Simulation summary

Within MS-B86bl, trigonal Pr$_2$O$_2$Se (space group P-3m1) (on the lattice of Pr2O2S) (remark: doubtful: the cell isn't fully relaxed) is found to have a N(E) within ~0.2 eV of E$_F$ of 1.733 states/eV per atom, a spin polarization ratio near the Fermi energy of 100 % and a largest local magnetic moment (spin contribution) of 1.902 μB.
orthorhombic NbFe$_2$B$_4$ (space group Immm) was studied in r2SCAN meta-GGA, where its N(E) within ~0.2 eV of E$_F$ equals 0.400 states/eV per atom, its spin polarization ratio near the Fermi energy equals -52.77 % and its largest local magnetic moment (spin contribution) equals 1.407 μB.
Within GGA-PBEsol, tetragonal Co$_4$Ga$_3$Ge (space group P4/mmm) (at 10 GPa) is found to have a N(E) within ~0.2 eV of E$_F$ of 0.557 states/eV per atom, a spin polarization ratio near the Fermi energy of 26.05 % and a largest local magnetic moment (spin contribution) of 0.534 μB.
ZrTaSTe3 (space group P3m1) (+3% biaxial strain in the (0001) plane, other dimensions held) was studied in SCAN+rVV10, where its N(E) within ~0.2 eV of E$_F$ equals 0.629 states/eV per atom, its elastic strain energy equals 13.61 meV/atom and its average of the two in-plane principal stresses (tension taken as positive) equals 2.812 GPa.
Within r²SCAN+rVV10, Mo$_2$GaC MAX phase (+1.5% uniaxial strain along [11-20]) is found to have a N(E) within ~0.2 eV of E$_F$ of 0.540 states/eV per atom.
Within r2SCAN meta-GGA, cubic Cu$_3$PTe$_4$ (space group P-43m) is found to have a N(E) within ~0.2 eV of E$_F$ of 0.352 states/eV per atom.
Within rev-vdW-DF2, monoclinic SnAg$_2$SbBi$_2$ (space group Cm) is found to have a N(E) within ~0.2 eV of E$_F$ of 0.367 states/eV per atom.
monoclinic InB$_3$NP$_3$ (space group Pm) (on the lattice of GaB3NP3) was studied in r2SCAN meta-GGA, where its N(E) within ~0.2 eV of E$_F$ equals 0.142 states/eV per atom.
Within r2SCAN meta-GGA, U3Si (space group I4/mmm) (started as Fmmm) is found to have a N(E) within ~0.2 eV of E$_F$ of 1.825 states/eV per atom.
tetragonal Cd$_4$Sb$_2$Se (space group I4/mmm) was studied in r2SCAN meta-GGA, where its N(E) within ~0.2 eV of E$_F$ equals 0.394 states/eV per atom.
La2FeScSe6 (space group Fm-3m) (at 3 GPa) was studied in AM05, where its N(E) within ~0.2 eV of E$_F$ equals 0.544 states/eV per atom, its spin polarization ratio near the Fermi energy equals -82.19 % and its largest local magnetic moment (spin contribution) equals 0.833 μB.
Within r2SCAN meta-GGA, trigonal CoNiV$_2$As$_4$ (space group P-3m1) (on the lattice of CoNiV2P4) is found to have a N(E) within ~0.2 eV of E$_F$ of 0.490 states/eV per atom.
Within v2-sregTM, orthorhombic ZrV$_2$C (space group Cmcm) is found to have a N(E) within ~0.2 eV of E$_F$ of 0.737 states/eV per atom.
Within SG4, cubic VMo$_3$ (space group Fm-3m) (at 2.5 GPa) is found to have a N(E) within ~0.2 eV of E$_F$ of 0.523 states/eV per atom and a mean Fermi velocity ⟨v$_F$⟩ of 6.524 10⁵ m/s.
Within r²SCAN+rVV10, monoclinic NiIr$_2$Se$_4$ (space group C2/m) (-2.4% uniaxial strain along [001], other dimensions held) is found to have a N(E) within ~0.2 eV of E$_F$ of 0.634 states/eV per atom.
Within GGA-PBEsol, rhombohedral Nb$_5$C$_4$N (space group R-3m) is found to have a N(E) within ~0.2 eV of E$_F$ of 0.379 states/eV per atom, a G$_{VRH}$ of 204.8 GPa, an E$_{Hill}$ of 506.4 GPa, an elastic stiffness c11 of 592.7 GPa, an elastic stiffness c12 of 160.8 GPa and an elastic stiffness c13 of 209.2 GPa.